DFT results

When H_{i} in CuYBaTe2Se in Cmcm is calculated with HSE06 (remark: further charges may be stable), the ε(−1/+1) − Ev is 0.70 eV and the Ec − ε(−1/+1) is 0.57 eV. When RhFeLaSi2 in I-4m2 is calculated with r2SCAN, the TN is 223 K, the T_MFA is 419 K, the magnon bandwidth is 202 meV and the fastest spin-wave speed is 120 km s⁻¹. We ran r2SCAN+rVV10 with HSE06 band edges on pyrite-type PtAs2(110) covered by cubic BAs(110) and found that its valence band offset Ev(BAs) − Ev(PtAs2) is 0.01 eV and its conduction band offset Ec(BAs) − Ec(PtAs2) is 1.12 eV. We ran r2SCAN with spin–orbit coupling on CoCrGe in P6_3/mmc and found that its orbital magnetic moment of chromium with spins along c is -0.001 μB and its orbital moment μL of Cr for spins parallel to the a axis is -0.004 μB. When holes in the valence band of ytterbium hexaboride (YbB6) in Pm-3m is calculated with HSE06 with spin–orbit coupling, the thermoelectric power (TEP) at room temperature with doping of 1e+18 per cubic centimetre is -37 μV K⁻¹, the thermoelectric power (TEP) at room temperature with doping of 1e+19 per cubic centimetre is -28 μV K⁻¹, the thermoelectric power (TEP) at room temperature with doping of 1e+20 per cubic centimetre is 57 μV K⁻¹ and the thermoelectric power (TEP) at room temperature with doping of 1e+21 per cubic centimetre is 23 μV K⁻¹. When PdNi15Ge4 in P4/mmm is calculated with r2SCAN with spin–orbit coupling, the MAE per unit volume is 0.20 MJ/m³, the MAE is 0.057 meV per magnetic atom, the anisotropy field is 2.3 T, the magnetic hardness parameter κ is 2.25 and the theoretical limit of the magnetic energy product (BH)_max is 10 kJ/m³. When ZrHfS6 in Pm is calculated with HSE06 with spin–orbit coupling, the intrinsic electrical conductivity divided by the relaxation time at 900 K is 7e-05 ×10¹⁸ per Ω m s. We ran r2SCAN with spin–orbit coupling on WFe14Si in Cmmm and found that its MAE per unit volume is 0.48 MJ/m³, its MAE is 0.040 meV per magnetic atom, its anisotropy field is 0.57 T, its magnetic hardness parameter κ is 0.37 and its theoretical limit of the magnetic energy product (BH)_max is 694 kJ/m³.